Computed values

Within PW91, the (110) face of NaLaO2 (space group I4_1/amd) (10.2 Å thick layer) (remark: doubtful: it includes the strain energy of another functional's geometry) is found to have a γ_surf of 1.14 J/m2. The (111) surface of CuAl3 (space group Pm-3m) (9.1 Å film) was studied in PBE, where its γ_surf equals 0.75 J/m2. The (110) face of cubic AlP (7.7 Å thick layer) was studied in PBEsol, where its γ_surf equals 0.98 J/m2. Within rSCAN, the (0001) surface of NbCo3 (space group P63/mmc) (8.3 Å film) (remark: doubtful: it includes the strain energy of another functional's geometry) is found to have a γ_surf of 2.93 J/m2.